Computed values

| Compound | System | Method | Ge-Br bond length (avg.) [Å] | Shortest intermolecular Br···Br distance [Å] |
|---|---|---|---|---|
| GeBr<sub>4</sub>(cr) | molecular crystal, space group Pa-3, 8 formula units per primitive cell | rev-vdW-DF2 | 2.309 | 3.82 |